{"formula": "diamond cubic Si", "sg": "Fd-3m", "case": "complex of Ge at a substitutional site and Pt at a substitutional site, overall spin moment 0 μB when the defect charge is +2, 1 μB when it is +1", "xc": "HSE06", "remark": "the pair isn't bound at some charges; such values missed their lab check", "energy released on relaxing charge state +2 from the equilibrium geometry of charge state +1 to its own [eV]": 0.13, "electron–phonon coupling strength (Huang–Rhys factor) in charge state +2, from the geometry of charge state +1": 8.9, "ħω_eff, charge state q = +2, along the +2/+1 configuration coordinate [meV]": 15, "energy released on relaxing charge state +1 from the equilibrium geometry of charge state +2 to its own [eV]": 0.14, "electron–phonon coupling strength (Huang–Rhys factor) in charge state +1, from the geometry of charge state +2": 9.5, "ħω_eff, charge state q = +1, along the +2/+1 configuration coordinate [meV]": 15}